harmonic transition-state theory on rev-vdW-DF2 predicts that the reaction CH2CH* + O* → CH2C* + OH* on Ru(10-11) (remark: this method missed its lab check on barriers) has a log10 of the forward rate constant in s⁻¹ (200 °C, per site at unit coverages) of 3.0, a log10 of the forward rate constant in s⁻¹ (300 °C, per site at unit coverages) of 4.9, a log10 of the forward rate constant in s⁻¹ (400 °C, per site at unit coverages) of 6.2 and a log10 of the backward rate constant in s⁻¹ (300 °C, per site at unit coverages) of 4.2.
harmonic transition-state theory on optB88-vdW//rev-vdW-DF2 predicts that the reaction MoHCp2* → MoH(Cp)* + (Cp)* on Mo(111) (remark: the same calculation in rev-vdW-DF2 missed its lab check on barriers; the barrier may be too low, as DFT didn't follow the whole path; the barrier may be far too high, as the path may not begin at the reactant's lowest pose) has a log10 of the forward rate constant in s⁻¹ (200 °C) of 4.8, a log10 of the forward rate constant in s⁻¹ (300 °C) of 6.1, a log10 of the forward rate constant in s⁻¹ (400 °C) of 7.0 and a log10 of the backward rate constant in s⁻¹ (300 °C, per site at unit coverages) of 0.1.